First-principles data

Formula	Symmetry	System	Method	Remark	Result
In2Ga3PSb4	R3m	-1% biaxial strain in the (10-10) plane	DFT-PBE	-	strain along the (10-10) plane normal 0.741 %
ordered Ba₀.₅Sr₀.₅PbO₃	No. 123	-	DFT-PBE	-	volumetric mass density 7.548 g cm⁻³; average nearest-neighbour interatomic distance 2.332 Å; cell parameter a 4.325 Å; unit-cell parameter c 8.648 Å; ⟨dNN⟩ (Pb site, 6-fold coordination) 2.163 Å
HgCd₂Se₃	No. 156	-	DFT-PBEsol	-	K0 52 GPa
CrAuSr₂O₄	No. 123	-	DFT-PBEsol	not the ground state; doubtful	N(E) within ~0.2 eV of EF 0.177 states/eV per atom; spin polarisation near the Fermi level 59.60 %